Formula  Symmetry  Case  Functional  Remark  Result
ordered Al0.5In0.5GaO3  #164  -  GGA-PBE  doubtful  harmonic mean of the directional hole effective masses 1.842 m_0
ordered Cd0.5Zn0.5S0.75Se0.25  #160  +3% strain along the [0001] axis, no transverse cell relaxation  GGA-PBEsol  doubtful: the gap is so narrow that the bands may be inverted  harmonic mean of the directional hole effective masses 0.243 m_0
gallium aluminum arsenide (Ga5AlAs6)  #8  -1.5% isotropic strain within the (001) plane  GGA-PBE  -  harmonic mean of the directional hole effective masses 0.084 m_0; strain-induced change in total energy 5.188 meV atom⁻¹; average in-plane normal stress (+ tensile, − compressive) -2.340 GPa
sodium chromium oxide (NaCrO2)  #12  -4.5% isotropic strain within the (001) plane  revTPSS  -  harmonic mean of the directional hole effective masses 2.396 m_0; largest atomic spin magnetic moment 2.664 μ_B; strain-induced change in total energy 44.13 meV atom⁻¹; average in-plane normal stress (+ tensile, − compressive) -15.15 GPa
octalithium plumbate (Li8PbO6)  #148  -  GGA-PBE  doubtful  harmonic mean of the directional hole effective masses 1.630 m_0
Zn3As2O8  #15  -  GGA-PBEsol  -  harmonic mean of the directional hole effective masses 5.001 m_0
titanium ruthenium oxide (TiRuO3)  #161  at 7.5 GPa  PW91  -  harmonic mean of the directional hole effective masses 0.758 m_0
hafnium tungsten oxide (HfWO5)  #31  -  GGA-PBEsol  doubtful  harmonic mean of the directional hole effective masses 1.478 m_0
ordered Sn0.2Ge0.8Se0.2Te0.8  #8  -1% isotropic strain within the (100) plane  rVV10  -  harmonic mean of the directional hole effective masses 0.223 m_0; strain-induced change in total energy 0.909 meV atom⁻¹; average in-plane normal stress (+ tensile, − compressive) -0.522 GPa
silver copper bromide (AgCuBr2)  #160  +0.75% [0001] uniaxial strain  GGA-PBE  -  harmonic mean of the directional hole effective masses 0.516 m_0; strain-induced change in total energy 0.155 meV atom⁻¹; axial stress under uniaxial loading (tensile positive) 0.255 GPa
HfSn3Se6S2  -  2D sheet  optB86b-vdW  doubtful: the gap is so narrow that the bands may be inverted  harmonic mean of the directional hole effective masses 0.448 m_0
PbZnSb4O12  #162  -  GGA-PBEsol  -  harmonic mean of the directional hole effective masses 1.414 m_0